Calculated properties

## trigonal HfMg4SiO8 (No. 156)
HSE06+BSE results
E_b (lowest direct exciton): 0.824 eV
reflectance (589 nm): 7.874 %
refractive index at 589 nm: 1.780

## monoclinic Nb2Cd2O7 (No. 12)
HSE06+BSE results
E_b (lowest direct exciton): 0.890 eV
E_X (lowest bright state): 4.010 eV
BSE refractive index at 589 nm: 2.054

## triclinic C4H10N4O2 (No. 2), P = 2 GPa
HSE06+BSE results
remark: doubtful: the cell may not be fully relaxed
E_b (lowest direct exciton): 1.660 eV
E_X (lowest bright state): 5.313 eV

## orthorhombic CS2 (No. 64), P = 1 GPa
HSE06+BSE results
E_b (lowest direct exciton): 2.112 eV
E_X (lowest bright state): 3.279 eV